First-principles data

[HSE06] tetragonal Pt3 Zn2 (#123), (110) facet, thickness t = 4.0 Å (remark: doubtful: it includes the strain energy of another functional's geometry): surface formation energy = 1.75 J/m²
[PBEsol] orthorhombic Cu1 Mn1 S4 Zr1 (#74), neutral vacancy on the zirconium sublattice (VZr), 28-atom simulation cell, with respect to the elemental phases: formation energy E_f = 5.58 eV
[HISS] orthorhombic calcium fluoride (CaF2) (#62): calculated maximum bandgap in the neighbourhood of the Fermi energy = 11.18 eV, calculated energy separation between the highest filled and lowest empty states = 11.18 eV; vs experimental value: CaF2 (Fm-3m): band gap 12.0 eV (approximate value)
[PBEsol] tetragonal Br2 Ge1 I2 Rb2 (#139), (100) facet, thickness t = 13.6 Å: IP = 4.95 eV
[PBEsol] monoclinic Au2 Ca5 (#15), (001) facet, thickness t = 3.8 Å: workfunction = 2.71 eV
[PBEsol] rhombohedral Cd1 O3 Pb1 (#148), (0001) facet, thickness t = 10.0 Å: surface formation energy = 0.58 J/m²
[r2SCAN+D3(BJ)] trigonal Ba3 Hf1 O9 Sn2 (#164), sodium substitutional on barium (NaBa) (site 2 of 2), 1/9 substitution (remark: doubtful): total magnetic moment per cell = 1 μ_B
[PET-OMAD-S (machine-learned potential)] orthorhombic Nb5 Sc1 Ta3 (#44): VRH shear modulus G = 17.72 GPa, Hill-averaged Young's modulus = 50.87 GPa, max. Γ phonon freq. (computed cell) = 205.5 1/cm, E_mix (ref. ScNb8 and ScTa8, both I4/mmm) = 2.455 meV per atom, isotropic Poisson ratio (VRH) = 0.435, longitudinal sound velocity vl (polycrystalline) = 3.788 km/s
[r2SCAN] orthorhombic Au3 Ca2 Y1 (#65), (010) facet, thickness t = 22.8 Å: workfunction = 2.95 eV
[r2SCAN] monoclinic Cd4 Mg1 S6 Zn1 (#6): cell parameter a = 7.059 angstrom, b-axis lattice constant = 4.064 angstrom, unit cell dimension c = 9.979 angstrom
[PBEsol] rhombohedral ordered Cd0.625Zn0.375S0.75Te0.25 (#160), mercury substitutional on cadmium (HgCd) (site 5 of 5), 1/15 substitution: calculated energy separation between the highest filled and lowest empty states = 0.000 eV
[r2SCAN] RuPt2Al4 (R-3m), (11-20) surface, 10.5 Å film: workfunction = 4.90 eV